Relaxed structures from a DFT study of these cases:
- bulk polar (Pca21) Hf0.5Zr0.5O2; ordered alloy, stress-free
- bulk bcc W; stress-free
- a shorted capacitor of polar (Pca21) Hf0.5Zr0.5O2 (001) between W(110) electrodes; 8 cation planes thick, ordered alloy, bcc W strained to fit the film, abrupt single-domain model

They can include metastable forms, forms that only their symmetry keeps from distorting, and reference structures, such as a clean host or a free molecule. Many lattices were held, and may come from another functional. Learned potentials proposed many of the starting structures, and made any amorphous part.

A periodic stack of film and electrode (24 Hf, 97 O, 55 W and 24 Zr atoms), relaxed in r2SCAN+rVV10 with its third lattice vector free:
200
Lattice="5.2453 0 0 0.0046 15.1053 0 -0.3021 3.6106 31.8103" pbc="T T T"
Zr 2.552 7.569 0.019
Hf 5.092 10.026 0.083
O 0.777 6.621 0.6
O 3.404 0.939 0.669
O 0.784 1.554 0.75
O 3.384 10.981 0.693
O 3.455 5.991 0.765
O 0.808 11.617 0.817
O 1.419 8.988 1.124
O 4.03 3.535 1.173
O 1.387 4.033 1.179
O 4.056 8.613 1.229
O 4.04 13.602 1.159
O 1.395 14.094 1.206
Hf 0.187 2.609 2.484
Zr 2.809 4.927 2.516
Hf 0.187 7.605 2.472
Zr 2.783 10.003 2.511
Hf 0.182 12.701 2.518
Zr 2.804 15.061 2.483
O 1.95 6.662 3.146
O 4.58 0.918 3.194
O 1.95 1.648 3.189
O 4.586 5.937 3.209
O 4.556 10.989 3.195
O 1.934 11.705 3.215
O 3.885 3.571 3.741
O 1.237 3.983 3.741
O 3.863 8.615 3.736
O 1.21 9.002 3.704
O 3.87 13.665 3.726
O 1.236 14.064 3.747
Zr 2.47 2.599 5.042
Hf 5.097 4.937 5.031
Zr 2.472 7.629 5.022
Hf 5.087 9.976 5.014
Zr 2.472 12.676 5.038
Hf 5.094 15.018 5.023
O 3.324 0.874 5.684
O 0.695 1.62 5.71
O 3.324 5.906 5.672
O 0.7 6.65 5.704
O 3.331 10.944 5.685
O 0.696 11.684 5.707
O 4.04 3.569 6.278
O 1.395 3.983 6.276
O 4.042 8.599 6.273
O 1.398 9.016 6.26
O 4.045 13.639 6.271
O 1.396 14.052 6.275
Hf 0.194 7.653 7.548
Hf 0.19 12.678 7.547
Hf 0.187 2.615 7.552
Zr 2.809 4.959 7.558
Zr 2.815 9.985 7.554
Zr 2.812 15.021 7.555
O 1.962 1.654 8.19
O 4.593 5.936 8.214
O 1.963 6.692 8.197
O 4.588 10.964 8.226
O 1.964 11.72 8.189
O 4.591 16.003 8.22
O 3.89 3.578 8.801
O 1.244 3.992 8.801
O 3.895 8.604 8.809
O 1.25 9.027 8.811
O 3.891 13.64 8.799
O 1.247 14.055 8.801
Zr 2.475 2.604 10.071
Hf 5.096 4.95 10.07
Zr 2.473 7.645 10.093
Hf 5.091 9.968 10.082
Zr 2.474 12.662 10.077
Hf 5.095 15.005 10.064
O 0.685 1.63 10.716
O 3.313 5.897 10.699
O 0.69 6.673 10.736
O 3.315 10.922 10.712
O 0.684 11.701 10.716
O 3.32 15.967 10.706
O 4.034 3.569 11.325
O 1.395 3.987 11.32
O 4.036 8.591 11.349
O 4.039 13.63 11.324
O 1.391 14.052 11.324
O 1.389 9.027 11.36
Hf 0.19 2.609 12.564
Zr 2.815 4.961 12.597
Hf 0.208 7.65 12.613
Zr 2.832 9.989 12.624
Hf 0.196 12.667 12.583
Zr 2.82 15.006 12.588
O 1.962 1.652 13.191
O 4.634 5.885 13.196
O 2.002 6.723 13.201
O 4.638 10.914 13.211
O 1.998 11.757 13.172
O 4.604 15.983 13.221
O 1.261 3.979 13.837
O 3.901 13.616 13.848
O 3.907 3.542 13.859
O 3.931 8.576 13.889
O 1.285 9.039 13.927
O 1.251 14.065 13.855
Zr 2.458 2.541 15.082
Hf 5.086 4.902 15.068
Zr 2.476 7.654 15.146
Hf 5.086 9.979 15.135
Zr 2.435 12.708 15.106
Hf 5.065 15.008 15.093
O 3.325 5.874 15.613
O 3.277 10.927 15.585
O 0.67 11.732 15.636
O 0.676 6.679 15.65
O 3.261 15.901 15.651
O 0.651 16.722 15.746
O 3.968 3.591 16.433
O 1.367 3.881 16.364
O 3.97 8.678 16.433
O 4.001 13.6 16.403
O 1.293 14.117 16.426
O 1.329 8.962 16.573
Hf 0.051 7.513 17.545
Hf 0.143 2.637 17.592
Zr 2.729 4.935 17.588
Zr 2.787 10.147 17.573
Hf 0.199 12.702 17.594
Zr 2.852 14.843 17.679
O 4.772 10.821 17.947
O 2.15 12.075 17.901
O 0.798 5.681 18.014
O 3.373 6.815 18.032
O 4.146 16.291 18.114
O 1.505 16.37 18.495
W 0.75 5.351 20.011
W 3.239 6.838 20.05
W 4.922 10.824 20.012
W 2.157 12.306 19.997
W 1.359 2.656 20.169
W 3.686 4.01 20.19
W 4.476 13.633 20.191
W 1.562 15 20.185
W 4.095 16.384 20.168
W 0.286 8.162 20.32
W 2.613 9.513 20.312
W -0.187 3.339 22.339
W 2.184 4.723 22.32
W 4.566 6.073 22.345
W 3.583 11.595 22.339
W 0.724 12.931 22.328
W 3.095 14.316 22.348
W 1.698 7.419 22.357
W 4.068 8.842 22.374
W 1.2 10.26 22.362
W 0.259 15.707 22.364
W 2.652 17.057 22.372
W 3.606 4.022 24.542
W 0.751 5.401 24.525
W 3.138 6.774 24.534
W 0.269 8.16 24.542
W 2.625 9.529 24.55
W 5.006 10.897 24.554
W 2.163 12.275 24.553
W 4.546 13.64 24.551
W 1.68 15.002 24.584
W 4.069 16.382 24.6
W 1.226 17.755 24.569
W -0.179 3.441 26.723
W 2.19 4.715 26.748
W 4.584 6.108 26.732
W 1.694 7.465 26.723
W 4.055 8.851 26.76
W 1.2 10.216 26.782
W 3.575 11.544 26.785
W 0.706 12.911 26.761
W 3.09 14.282 26.799
W 0.251 15.66 26.792
W 2.59 17.054 26.822
O 4.761 17.786 28.553
W 3.102 6.748 28.843
W 0.326 8.189 28.847
W 4.538 13.567 28.938
W 1.718 14.885 28.876
W 3.554 4.253 28.976
W 0.742 5.495 29.034
W 2.659 9.434 29.021
W 4.939 10.723 29.022
W 2.117 12.091 29.019
W 1.395 17.943 29.118
W 3.941 16.039 29.224
O 0.99 13.501 30.281
O 3.058 17.796 30.436
O 3.797 12.316 30.452
O 0.399 7 30.566
O 2.997 7.885 30.576
O 0.388 17.002 30.667
Zr 2.136 6.22 31.745
Hf 4.757 8.532 31.754
Zr 2.143 16.267 31.806
Hf 4.795 18.647 31.804
